Simulation summary

B at the [1-210](10-12) STGB in hcp Ru (tilt axis [1-210], boundary plane (10-12)), Ru substitutional site, 1.9 Å off the boundary plane, 1 solute/0.69 nm² by r²SCAN (remark: this method missed its lab check) -> energy of the segregated solute minus that of the solute on an interstitial site in bulk Ru 0.27 eV
O at the Ru(0001)/TiN(111) coincidence interface with Ti-terminated TiN, area per solute 1.01 nm², supercell with 16:13 surface cells, rotation angle 13.9°, in-plane strains in TiN of 0.3% and 0.3% by GGA-PBEsol (remark: not checked against measurements; an idealized interface, with no sites tried inside the TiN) -> solute binding energy at the most stable site relative to an interstitial site in bulk Ru, negative if bound -3.73 eV